Simulation summary

LiMg4CoF12 (P21/m)
functional: DFT-r2SCAN
calculated density: 3.43 g/cm^3
decomposition energy (negative if stable): 17 meV per atom
crystal binding energy relative to isolated atoms: 4.70 eV/atom

NaNi2SnTe2 (P-6m2)
functional: DFT-r2SCAN
calculated density: 6.51 g/cm^3
crystal binding energy relative to isolated atoms: 3.47 eV/atom
N(EF): 0.353 per eV per atom